Computed values

Crystal & System & Theory & Remark & Result \\
\hline
α-cristobalite SiO2(101) with 4.9 Cl per nm² & reaction MoOCl4 → MoOCl3* + Cl* (opening one of the surface's Si-O bonds), 1.63 nm² cell & r2SCAN+rVV10 & not checked against measurements & reaction energy to the adsorbed products, relative to the separated reactants 1.45 eV \\
pristine (110) surface of NiAl & reaction Ru(tmm)(CO)3 → C7H5O3Ru* + H* (by C-H scission; Ru(tmm)(CO)3 = tricarbonyl(trimethylenemethane)ruthenium), cell footprint 0.92 nm² & r2SCAN+rVV10 & not checked against measurements & reaction energy from the separated reactants to the adsorbed products, with the surface annealed -1.42 eV \\
disordered RuO2 layer on Ru(0001), with 3.8 OH per nm² (a model of ruthenium's native oxide) & reaction Hf(NMe2)4 → C8H23HfN4* + H* (by C-H scission; Hf(NMe2)4 = tetrakis(dimethylamido)hafnium) at a full inhibitor layer of butanethiol (bound by BuSH + OH* → C4H9S* + H2O; 3.8 per nm²), 1.57 nm² cell & rev-vdW-DF2//r2SCAN+rVV10 & not checked against measurements; its electronic state is in doubt; one patch of a glass that a learned potential made & reaction energy to the adsorbed products, relative to the separated reactants 0.36 eV \\
hydroxylated monoclinic ZrO2(-111), with 4.5 bridging OH per nm², carrying the product of Ru(chd)(CO)3 → Ru(chd)(CO)2* + CO & reaction Ru(chd)(CO)2* + H2 → RuH(CO)2(chd·H)*, cell footprint 1.33 nm² & optB88-vdW//r2SCAN+rVV10 & not checked against measurements; other bonds change too; the path runs on past a lower product; the reference surface relaxed to a lower form & reaction energy to the adsorbed products, relative to the separated reactants 0.67 eV \\
native oxide of molybdenum, modeled as amorphous MoO₃ with 4.1 OH per nm² & reaction Mo(C6H6)2 → C12H11Mo* + H* (by C-H scission, and then H2O leaves to the gas, taking the surface's OH with it), cell footprint 1.46 nm² & HSE06-D3(BJ)//r2SCAN+rVV10 & not checked against measurements; a structure isn't fully relaxed; its electronic state is in doubt; one patch of a glass that a learned potential made; other bonds change too & net reaction energy with reactants and products at infinite separation and the surface annealed -0.87 eV \\
H-terminated Si(110) (one H per top-layer Si atom) & reaction Si-H* + MoOCl4 → Si-(MoOCl4·H)*, cell footprint 1.25 nm² & rev-vdW-DF2//r2SCAN+rVV10 & not checked against measurements & reaction energy to the adsorbed products, relative to the separated reactants -0.23 eV \\
hydroxylated (0001) face of hexagonal La₂O₃ at an areal OH density of 10.0 nm⁻² & reaction O-H* + Ru(EtCp)2 → O-Ru(EtCp)* + EtCpH (Ru(EtCp)2 = bis(ethylcyclopentadienyl)ruthenium) at a full inhibitor layer of aniline (bound by aniline + OH* → C6H6N* + H2O; 3.3 per nm²), less one molecule per cell,, cell footprint 1.20 nm² & ωB97M-V//r2SCAN+rVV10 & not checked against measurements; other bonds change too; the slab has a lower form; the surface has many forms, and lower ones may exist & reaction energy to the adsorbed products, relative to the separated reactants 1.68 eV; reaction energy between isolated reactants and isolated products 1.96 eV \\
H/Ge(100)-(2×1) at one H per dimer atom & reaction Mo(CO)6 → Mo(CO)5* + CO, cell footprint 1.28 nm² & HSE06-D3(BJ)//r2SCAN+rVV10 & not checked against measurements & reaction energy to the adsorbed products, relative to the separated reactants 0.24 eV; reaction energy between isolated reactants and isolated products 0.32 eV; energy cost of desorbing the volatile by-product 0.08 eV \\
bare W(110) & reaction [C2H6N]* + Hf(MeCp)2Me2 → Me* + [C2H6N]Hf(MeCp)2Me (Hf(MeCp)2Me2 = dimethylbis(methylcyclopentadienyl)hafnium) at a full inhibitor layer of bis(dimethylamino)dimethylsilane (bound by SiMe2(NMe2)2 → SiC4H12N* + C2H6N*; 1.3 per nm²), 1.48 nm² cell & r2SCAN+rVV10 & not checked against measurements & reaction energy to the adsorbed products, relative to the separated reactants -0.24 eV \\
Mo(PhEt)2-exposed amorphous Ta₂O₅ (4.7 OH·nm⁻²) carrying O-Mo(PhEt)(PhEt·H)* from reaction with O-H* & reaction Mo(PhEt)(PhEt·H)* + H2 → MoH(PhEt)(PhEt·H)* + H* (with that H on an atom that held the fragment), cell footprint 1.27 nm² & r2SCAN+rVV10 & not checked against measurements; one patch of a glass that a learned potential made; the precursor's own reaction is doubtful; the reference surface isn't in its lowest form; the slab has a lower form; the surface rearranged as it relaxed & reaction energy to the adsorbed products, relative to the separated reactants 1.01 eV \\
bare Ru(0001) & reaction C3H7O* + H2 → iPrOH + H* at a full inhibitor layer of isopropanol (bound by iPrOH → C3H7O* + ½ H2; 3.8 per nm²), 1.57 nm² cell & r2SCAN+rVV10 & this method missed its lab check on layers' densities and losses & reaction energy to the adsorbed products, relative to the separated reactants -0.37 eV; reaction energy between isolated reactants and isolated products 0.38 eV; energy cost of desorbing the volatile by-product 0.75 eV \\
clean Mo(110) & reaction MoO2Cl2 → MoOCl2* + O* at a full inhibitor layer of hexanethiol (bound by HexSH → C6H13S* + ½ H2; 5.9 per nm²), less one molecule per cell,, cell footprint 1.54 nm² & rev-vdW-DF2//r2SCAN+rVV10 & not checked against measurements; the inhibitors move aside, over an unknown barrier; the reference layer relaxed to a lower form & reaction energy to the adsorbed products, relative to the separated reactants -3.65 eV \\
TiN(111), with a full layer of O in the places of the next N, and H on one O in three, carrying the product of O-H* + Ru(dmbd)(CO)3 → O-Ru(CO)3(dmbd·H)* & reaction Ru(CO)3(dmbd·H)* + H2 → Ru(CO)2(dmbd·H)(H2)* + CO, 0.93 nm² cell & rev-vdW-DF2//r2SCAN+rVV10 & not checked against measurements; a structure isn't fully relaxed & reaction energy to the adsorbed products, relative to the separated reactants 0.37 eV; energy cost of desorbing the volatile by-product 0.30 eV \\
Si0.5Ge0.5(100)-(2×1), with one H on each dimer atom & reaction Ge-H* + RuCp2 → Ge-Ru(C5H5)* + CpH (RuCp2 = bis(cyclopentadienyl)ruthenium), 1.22 nm² cell & HSE06-D3(BJ)//r2SCAN+rVV10 & not checked against measurements; one random arrangement of the alloy & reaction energy to the adsorbed products, relative to the separated reactants 1.06 eV; reaction energy between isolated reactants and isolated products 1.83 eV; energy cost of desorbing the volatile by-product 0.77 eV \\
(0001) facet of wurtzite-type ZnO bearing 5.6 bridging hydroxyl (OH) groups per square nanometer & reaction HfCl4 → HfCl3* + Cl* at a full inhibitor layer of (dimethylamino)trimethylsilane (bound by SiMe3(NMe2) + H* → SiC3H9* + C2H7N; 2.8 per nm²), cell footprint 1.44 nm² & ωB97M-V//r2SCAN+rVV10 & not checked against measurements; a product has no bond to the surface, and might desorb; a surface atom is drawn up, over an unknown barrier; the polar slab has an unscreened field & reaction energy to the adsorbed products, relative to the separated reactants -0.76 eV \\
bare Ir(111) & reaction SiC5H14N* → SiC4H12N* + CH* + H* at a full inhibitor layer of (dimethylamino)trimethylsilane (bound by SiMe3(NMe2) → SiC5H14N* + ½ H2; 1.9 per nm²), 1.59 nm² cell & optB88-vdW//r2SCAN+rVV10 & r2SCAN+rVV10 missed its lab check on layers' densities and losses; other bonds change too; the products may lie far above their lowest places & reaction energy before product desorption -0.75 eV \\